| formula | symmetry | theory | remark | formation energy [eV/atom] | measured |
|---|---|---|---|---|---|
| Cd₂PbSe₂S₂ | #42 | r²SCAN | - | -0.49 | - |
| KCdBiCl6 | P312 | r2SCAN+SOC | - | -1.45 | - |
| NbS₂Cl₂ | #12 | r2SCAN+D3(BJ) | - | -1.31 | - |
| RuNiIr | I4mm | SevenNet-0 (machine-learned potential) | - | 0.04 | - |
| SrMgPdZn | #160 | WC | - | -0.42 | - |
| RbSrH₂F | #123 | RPA@r2SCAN | - | -1.49 | - |
| Fr₂MoAgBr₆ | #225 | HSE | - | -1.24 | - |
| CaO₂ | #63 | r2SCAN+D3(BJ) | - | -2.14 | CaO2 (CaC2 type, I4/mmm): formation enthalpy = -157.5 kcal/mol (298 K) |
| Y₄Te₃S₄ | #12 | TM | - | -1.84 | - |
| half-Heusler NbIrGe | F-43m | LDA | - | -0.62 | - |
| MgCd₃S₂Se₂ | #160 | vdW-DF3-opt1 | - | -0.82 | - |
| CsRbH₄As₂ | #6 | MACE-MPA-0+D3(BJ) (machine-learned potential) | - | -0.26 | - |
| K6Au2IBr3 | C2 | r2SCAN+D4 | doubtful: it includes the strain energy of another functional's geometry | -1.42 | - |
| CoNi₅Mg₂C₂ | #139 | SevenNet-0 (machine-learned potential) | - | -0.15 | - |
| CaIn₃ | #221 | MACE-MPA-0 (machine-learned potential) | - | -0.34 | - |
| Pd6FeCoAg4 | I4/mmm | HSE | not the ground state | -0.24 | - |
| Ti₃Al | #194 | LDA | - | -0.30 | formation enthalpy = -101.2 kJ/mol (from fcc Al and alpha-Ti) |
| Sr₂InBiO₆ | #12 | r2SCAN+D3(BJ) | doubtful: it includes the strain energy of another functional's geometry | -2.20 | - |
| HfV₃ | #225 | r²SCAN | - | 0.20 | - |
| Tl3PS3 | R3m | MS0 | - | -0.31 | - |
| Pb3Hg2ZnS6 | P3m1 | GGA-PBEsol | - | -0.32 | - |
| AlNiP | #129 | r²SCAN | - | -0.45 | - |
| Ta₂TiAl₉ | #69 | MS2 | doubtful: it includes the strain energy of another functional's geometry | -0.35 | - |
| Mg₂PtAg | #225 | HSE | doubtful: it includes the strain energy of another functional's geometry | -0.61 | - |